Within DFT-PBEsol, Ba2ZrSnO6 in P4/mmm, No. 123 (+3% biaxial strain parallel to (100), zero out-of-plane strain) is found to have an average nearest-neighbor distance ⟨dNN⟩ of 2.280 Å, a smallest first-neighbour distance of oxygen of 2.087 Å and a maximum first-shell bond length around oxygen of 2.150 Å.
Within PBE+D3(BJ), W2MoReS8 in P3m1, No. 156 (-2.4% biaxial strain parallel to (0001), zero out-of-plane strain) is found to have an average nearest-neighbor distance ⟨dNN⟩ of 2.392 Å, a smallest first-neighbour distance of molybdenum of 2.383 Å and a maximum first-shell bond length around molybdenum of 2.384 Å.
Within DFT-PBE, ZrZn2 in Fd-3m, No. 227 (keeping the TaZn2 lattice) is found to have an average nearest-neighbor distance ⟨dNN⟩ of 2.656 Å and a mean distance d_avg of the 16 nearest atoms from the Zr site of 2.977 Å.
Within DFT (LDA), ordered Cd0.375Zn0.625O in Amm2, No. 38 (keeping the Mg3Zn5O8 lattice) is found to have an average nearest-neighbor distance ⟨dNN⟩ of 1.933 Å and a mean distance d_avg of the 4 nearest atoms from the Cd site of 2.103 Å.
Within DFT-PBEsol, a nanosheet of SnSSe (keeping the WSSe lattice) is found to have an average nearest-neighbor distance ⟨dNN⟩ of 2.618 Å, a thickness excluding van der Waals radii of 3.834 Å and a mean distance d_avg of the 6 nearest atoms from the Sn site of 2.670 Å.
Within DFT-PBEsol, Ba2CaTi3O9 in P4/mmm (on the lattice of Ba2SrTi3O9) is found to have an average nearest-neighbor distance ⟨dNN⟩ of 2.118 Å and a mean distance d_avg of the 12 nearest atoms from the Ca site of 2.732 Å.
Within DFT-PBE, SrAl2HfO6 in Imm2, No. 44 (keeping the BaAl2HfO6 lattice) is found to have an average nearest-neighbor distance ⟨dNN⟩ of 2.000 Å and a mean distance d_avg of the 12 nearest atoms from the Sr site of 2.758 Å.
Ta4V3C7 in R-3m, No. 166 (under +4.5% shear between [1-100] and [0001]) was studied in DFT-PBE, where its average nearest-neighbor distance ⟨dNN⟩ equals 2.141 Å, its smallest first-neighbour distance of vanadium equals 2.097 Å and its maximum first-shell bond length around vanadium equals 2.199 Å.
Cu2ScAlO4 in C2/m, No. 12 (+1% [010] uniaxial strain, lateral dimensions fixed) was studied in DFT-r2SCAN, where its average nearest-neighbor distance ⟨dNN⟩ equals 1.884 Å, its smallest first-neighbour distance of copper equals 1.846 Å and its maximum first-shell bond length around copper equals 1.850 Å.
Within DFT-PBE, ordered In0.5Al0.5N in R3m, No. 160 (+1.6% [0001] uniaxial strain, lateral dimensions fixed) is found to have an average nearest-neighbor distance ⟨dNN⟩ of 2.000 Å, a smallest first-neighbour distance of aluminum of 1.887 Å and a maximum first-shell bond length around aluminum of 2.017 Å.
A nanosheet of Hf3Se5S (biaxial in-plane strain ε = +1.6%) was studied in DFT-PBE, where its average nearest-neighbor distance ⟨dNN⟩ equals 2.639 Å, its thickness excluding van der Waals radii equals 3.125 Å, its smallest first-neighbour distance of sulfur equals 2.563 Å and its maximum first-shell bond length around sulfur equals 2.563 Å.
Within DFT (LDA), a nanosheet of TiSSe is found to have an average nearest-neighbor distance ⟨dNN⟩ of 2.415 Å, a thickness excluding van der Waals radii of 3.135 Å, a lattice parameter a of 3.364 Å, a lattice constant b of 17.54 Å and a mean distance d_avg of the 6 nearest atoms from the Ti site of 2.448 Å.